Calculations on La2SSe2 in P-6m2, No. 187 (-1.5% biaxial strain in the (10-10) plane) with PBE yield a lowest optical phonon at the zone centre (negative if imaginary) of -44.42 cm⁻¹, a mean electronic relative permittivity of 5.986 and a long-wavelength refractive index (mean over directions) of 2.447.

Calculations on TiSi in Cmmm (+1.5% biaxial strain in the (001) plane) with PET-OMAD-S (machine-learned potential) yield a lowest optical phonon at the zone centre (negative if imaginary) of 185.6 cm⁻¹.

Calculations on TiS in P63/mmc (+1.5% biaxial strain in the (0001) plane) with r²SCAN yield a lowest optical phonon at the zone centre (negative if imaginary) of 239.2 cm⁻¹.

With PBE, we obtain for cubic BaTiO3 in Pm-3m a lowest optical phonon at the zone centre (negative if imaginary) of -248.4 cm⁻¹.

Calculations on NaNbS2 in P63/mmc (-1.5% biaxial strain in the (0001) plane) with PET-MAD-S 1.6 (machine-learned potential) yield a lowest optical phonon at the zone centre (negative if imaginary) of 57.13 cm⁻¹.

Calculations on AsB2N in P-4m2, No. 115 (-1% biaxial strain in the (110) plane) with GFN1-xTB (tight binding) yield a lowest optical phonon at the zone centre (negative if imaginary) of 308.0 cm⁻¹.

With PBE, we obtain for a nanosheet of PtS4Se2Sn2 (-1.6% biaxial strain in its plane) a lowest optical phonon at the zone centre (negative if imaginary) of 52.65 cm⁻¹.

With PBEsol, we obtain for Ge3Pb in Cm, No. 8 a lowest optical phonon at the zone centre (negative if imaginary) of 15.00 cm⁻¹.

With SevenNet-0+D3(BJ) (machine-learned potential), we obtain for HfZrO4 (HZO) in P-4m2, No. 115 (-1% biaxial strain in the (001) plane) a lowest optical phonon at the zone centre (negative if imaginary) of 81.08 cm⁻¹.

Calculations on high-temperature tetragonal niobium oxyphosphate (-2% biaxial strain in the (001) plane) with PBE yield a lowest optical phonon at the zone centre (negative if imaginary) of -62.51 cm⁻¹.

With rev-vdW-DF2, we obtain for Al2CPTl in P4mm, No. 99 a lowest optical phonon at the zone centre (negative if imaginary) of 67.17 cm⁻¹.

Calculations on WSTe in P3m1 (on the lattice of HfSTe) with rVV10 yield a lowest optical phonon at the zone centre (negative if imaginary) of 49.77 cm⁻¹.

With PET-OMat-S (machine-learned potential), we obtain for Ag5PS4I2 in Amm2 (+2% biaxial strain in the (001) plane, other dimensions held) a lowest optical phonon at the zone centre (negative if imaginary) of 13.31 cm⁻¹.

With revPBE+D3(BJ), we obtain for MgSeSrTe in R3m, No. 160 a lowest optical phonon at the zone centre (negative if imaginary) of 95.49 cm⁻¹.

Calculations on rutile-type vanadium(II) fluoride (+1% biaxial strain in the (001) plane) with PBEsol (remark: doubtful) yield a lowest optical phonon at the zone centre (negative if imaginary) of 49.17 cm⁻¹.

With PBE, we obtain for CsF2Rb in P4/mmm, No. 123 a lowest optical phonon at the zone centre (negative if imaginary) of 49.08 cm⁻¹ and a mean electronic relative permittivity of 2.180.

With PBE, we obtain for Ag3Zn in Cmmm, No. 65 a lowest optical phonon at the zone centre (negative if imaginary) of 37.67 cm⁻¹.

With PET-OMat-S+D3(BJ) (machine-learned potential), we obtain for A-type lanthana (+1.5% biaxial strain in the (0001) plane) a lowest optical phonon at the zone centre (negative if imaginary) of 102.5 cm⁻¹.

Calculations on AsNaZn in P4/nmm, No. 129 with r²SCAN yield a lowest optical phonon at the zone centre (negative if imaginary) of 76.17 cm⁻¹.

Calculations on Cs2GeCl6 (cesium hexachlorogermanate) in Fm-3m, No. 225 with PET-MAD-S 1.6 (machine-learned potential) yield a lowest optical phonon at the zone centre (negative if imaginary) of 68.76 cm⁻¹.

Calculations on GaN (gallium nitride) (-1.5% biaxial strain in the (0001) plane) with GFN1-xTB (tight binding) yield a lowest optical phonon at the zone centre (negative if imaginary) of 97.83 cm⁻¹.

Calculations on BaCdFP in P4/nmm, No. 129 (+4.5% biaxial strain in the (001) plane) with LDA yield a lowest optical phonon at the zone centre (negative if imaginary) of 58.45 cm⁻¹.

Calculations on PtSe4Zr in P2/c, No. 13 (+1% biaxial strain in the (100) plane, other dimensions held) with PBE+D3(BJ) yield a lowest optical phonon at the zone centre (negative if imaginary) of -46.58 cm⁻¹.

Calculations on Ba2FeNbO6 (barium iron niobate) in Pmm2, No. 25 with PET-OMat-S (machine-learned potential) yield a lowest optical phonon at the zone centre (negative if imaginary) of -94.48 cm⁻¹.

With GFN1-xTB (tight binding), we obtain for WS2 (tungsten disulfide) in P63/mmc, No. 194 (+2% biaxial strain in the (0001) plane) a lowest optical phonon at the zone centre (negative if imaginary) of 22.30 cm⁻¹.

Calculations on Ge2Sb2S5 in P-3m1 with LDA yield a lowest optical phonon at the zone centre (negative if imaginary) of -45.98 cm⁻¹.

Calculations on MgZn in P-6m2 (+1.5% biaxial strain in the (0001) plane, other dimensions held) with r²SCAN yield a lowest optical phonon at the zone centre (negative if imaginary) of 137.4 cm⁻¹.

With PBE+D3(BJ), we obtain for CdHgI4 in P-4m2, No. 115 a lowest optical phonon at the zone centre (negative if imaginary) of 16.72 cm⁻¹ and a mean electronic relative permittivity of 5.349.

Calculations on Al3Se2S in Cm with PET-OMAD-S+D3(BJ) (machine-learned potential) yield a lowest optical phonon at the zone centre (negative if imaginary) of 53.23 cm⁻¹.

Calculations on SiC in P-6m2 with LDA yield a lowest optical phonon at the zone centre (negative if imaginary) of 70.99 cm⁻¹.

With RPBE, we obtain for hexagonal lanthanum oxysulfide a lowest optical phonon at the zone centre (negative if imaginary) of 99.16 cm⁻¹.

Calculations on BaClSbSr in P4/mmm, No. 123 with r²SCAN yield a lowest optical phonon at the zone centre (negative if imaginary) of 28.37 cm⁻¹.